Simulation summary

At the GGA-PBEsol level, Y/Ta co-substituted Pca2₁ HfO₂ (Y on 6.25% of cation sites, Ta on 6.25% of cation sites) (cell relaxed to zero stress, single Hf₂₈Y₂Ta₂O₆₄ SQS, all units switched together through Pbcm, oxygen penetrating the cation planes) (remark: not checked against measurements) shows a switching barrier Eb of 162.2 meV per formula unit, an energy of the polarization-reversed state with respect to the starting state, for a fixed dopant arrangement of 0.2 meV per formula unit and a Ps = ΔP/2 along the c axis of 67.8 μC/cm2.

According to r²SCAN+rVV10, wurtzite AlN doped with 41.7% Sc on the cation sites ((0001) thin film, -2% epitaxial strain, one Al₂₈Sc₂₀N₄₈ SQS supercell, lowest unconstrained path found for ferroelectric switching of 48 f.u.) (remark: not checked against measurements) has a switching barrier Eb of 68.3 meV per formula unit.

According to GGA-PBEsol, wurtzite AlN doped with 16.7% Lu on the cation sites ((0001)-oriented film at -3% epitaxial strain, biaxial, one Al₄₀Lu₈N₄₈ special quasirandom structure, uniform switching through the hexagonal layered (h-BN-type) phase) (remark: not checked against measurements) has a switching barrier Eb of 578.2 meV per formula unit, an energy of the polarization-reversed state with respect to the starting state, for a fixed dopant arrangement of 3.9 meV per formula unit and a Ps = ΔP/2 along the c axis of 137.2 μC/cm2.

At the GGA-PBEsol level, polar orthorhombic (Pca21) Hf0.5Zr0.5O2 with Co on 3.12% of the cation sites and compensating vacancies on 1.56% of the O sites (stress-free, one quasi-random Zr16Hf15CoO63 cell, uniform polarization reversal with oxygen crossing the cation planes, through Pbcm) (remark: not checked against measurements) shows a switching barrier Eb of 143.3 meV per formula unit, an energy of the polarization-reversed state with respect to the starting state, for a fixed dopant arrangement of 0.4 meV per formula unit and a Ps = ΔP/2 along the c axis of 66.3 μC/cm2.

At the r²SCAN level, wurtzite Al₀.₈₃Sc₀.₁₇N doped with 16.7% Ga on the cation sites (zero stress, single Al₃₂Sc₈Ga₈N₄₈ SQS, homogeneous polarization switching via the nonpolar h-BN-like phase) (remark: not checked against measurements) shows a switching barrier Eb of 214.8 meV per formula unit and an energy of the polarization-reversed state with respect to the starting state, for a fixed dopant arrangement of 2.3 meV per formula unit.

At the GGA-PBEsol level, Y,Gd-codoped polar orthorhombic (Pca2_1) Hf₀.₅Zr₀.₅O₂ with Y on 3.12% and Gd on 3.12% of the cation sites and compensating vacancies on 1.56% of the O sites (cell relaxed to zero stress, single Hf₁₅Zr₁₅YGdO₆₃ SQS, all units switched together through Pbcm, oxygen penetrating the cation planes) (remark: not checked against measurements) shows a switching barrier Eb of 146.3 meV per formula unit, an energy of the polarization-reversed state with respect to the starting state, for a fixed dopant arrangement of 3.2 meV per formula unit and a Ps = ΔP/2 along the c axis of 66.2 μC/cm2.

According to r²SCAN+rVV10, polar orthorhombic (Pca21) Hf₀.₅Zr₀.₅O₂ with Ga on 6.25% of the cation sites and compensating vacancies on 1.56% of the O sites (Hf₁₅Zr₁₅Ga₂O₆₃ SQS (one configuration), (001) film strained biaxially by 0%, collective polarization reversal, anions crossing the cation planes, Pbcm-mediated) (remark: not checked against measurements) has a switching barrier Eb of 143.7 meV per formula unit, an energy of the polarization-reversed state with respect to the starting state, for a fixed dopant arrangement of 7.7 meV per formula unit and a Ps = ΔP/2 along the c axis of 71.1 μC/cm2.

At the r²SCAN+rVV10 level, polar orthorhombic (Pca21) ZrO2 with La on 12.5% of the cation sites, Ge on 6.25% of the cation sites and compensating vacancies on 3.12% of the O sites (stress-free, one quasi-random Zr26La4Ge2O62 cell, uniform polarization reversal with oxygen crossing the cation planes, through Pbcm) (remark: not checked against measurements; the polar phase is strongly distorted; a more distorted form of the stress-free polar phase is lower; includes an atom's hop to another site) shows a switching barrier Eb of 184.5 meV per formula unit, an energy of the polarization-reversed state with respect to the starting state, for a fixed dopant arrangement of 29.9 meV per formula unit and a Ps = ΔP/2 along the c axis of 72.6 μC/cm2.

At the GGA-PBEsol level, Al,Ga-codoped polar orthorhombic (Pca2_1) Hf₀.₅Zr₀.₅O₂ with Al on 6.25% and Ga on 6.25% of the cation sites and compensating vacancies on 3.12% of the O sites (cell relaxed to zero stress, single Hf₁₄Zr₁₄Al₂Ga₂O₆₂ SQS, all units switched together through Pbcm, oxygen penetrating the cation planes) (remark: not checked against measurements; the polar phase is strongly distorted; includes an atom's hop to another site) shows a switching barrier Eb of 136.3 meV per formula unit, an energy of the polarization-reversed state with respect to the starting state, for a fixed dopant arrangement of 16.8 meV per formula unit and a Ps = ΔP/2 along the c axis of 76.7 μC/cm2.

According to r²SCAN+rVV10, GaN (wurtzite), Mg content 25% and Ta content 12.5% of cation sites (zero stress, single Ga₃₀Mg₁₂Ta₆N₄₈ SQS, homogeneous polarization switching via the nonpolar h-BN-like phase) (remark: not checked against measurements) has a switching barrier Eb of 209.9 meV per formula unit, an energy of the polarization-reversed state with respect to the starting state, for a fixed dopant arrangement of 1.7 meV per formula unit and a Ps = ΔP/2 along the c axis of 125.5 μC/cm2.

At the GGA-PBEsol level, AlN (wurtzite), Mg content 25% and Ti content 25% of cation sites (zero stress, single Al₂₄Mg₁₂Ti₁₂N₄₈ SQS, homogeneous polarization switching via the nonpolar h-BN-like phase) (remark: not checked against measurements; probably an upper bound) shows a switching barrier Eb of 27.4 meV per formula unit.

According to LDA, polar orthorhombic (Pca21) ZrO2 with Ga on 6.25% of the cation sites and Ta on 6.25% of the cation sites (stress-free, one quasi-random Zr28Ga2Ta2O64 cell, uniform polarization reversal through the tetragonal structure) (remark: not checked against measurements) has a switching barrier Eb of 24.8 meV per formula unit, an energy of the polarization-reversed state with respect to the starting state, for a fixed dopant arrangement of 2.4 meV per formula unit and a Ps = ΔP/2 along the c axis of 52.4 μC/cm2.